{"compound": "TiO2", "space_group": "I41/amd", "system": "V migration by the interstitial mechanism, anatase, charge +5", "method": "hybrid DFT (HSE06)", "barrier to long-range migration in three dimensions [eV]": 1.85}
{"compound": "cubic O3Sc2", "space_group": "No. 206", "system": "interstitial nickel diffusion, bixbyite, q = +2, unpaired electrons: 2", "method": "DFT (r2SCAN)", "barrier to long-range migration in three dimensions [eV]": 1.83}
{"compound": "GeO2", "space_group": "P42/mnm", "system": "As migration by the interstitial mechanism, rutile, charge +5", "method": "DFT (r2SCAN)", "[1 0 0] migration barrier [eV]": 1.40, "(0 0 1) in-plane migration barrier (upper bound) [eV]": 2.07, "E_m (3D, upper bound) [eV]": 2.08}
{"compound": "HfO2", "system": "interstitial fluorine diffusion, monoclinic, q = -1", "method": "RPA+ on HSE06's orbitals", "remark": "this method missed its lab check", "migration energy barrier E_m within the (1 0 0) plane [eV]": 1.64}
{"compound": "TeZn", "system": "interstitial vanadium diffusion, q = +2, unpaired electrons: 3", "method": "DFT (r2SCAN)", "remark": "The search reached its limit of time before it had tried every likely hop, so a lower path is likelier than usual; this method missed its lab check", "E_mig for diffusion in three dimensions [eV]": 1.41}
{"compound": "OZn", "system": "interstitial iron diffusion, q = +2, unpaired electrons: 4", "method": "RPA+ on r2SCAN's orbitals", "remark": "this method missed its lab check", "migration energy barrier E_m within the (0 0 1) plane [eV]": 0.55}
{"compound": "cubic N8Ti7V", "space_group": "No. 225", "system": "nitrogen vacancy migration, path: the easiest", "method": "r2SCAN on a learned potential's paths", "migration energy [eV]": 3.38}
{"compound": "GaN", "system": "La migration by the interstitial mechanism, wurtzite, charge +3", "method": "hybrid DFT (HSE06)", "remark": "In r2SCAN a form with the displaced host atom further from the guest, or the host further rearranged, lies up to 0.8 eV below the lowest compact form; In earlier runs, with structures that HSE06 relaxed itself, its barrier was 0.84 eV, so r2SCAN's may not suit this or the later methods; this method missed its lab check", "migration energy barrier E_m within the (0 0 1) plane [eV]": 0.73}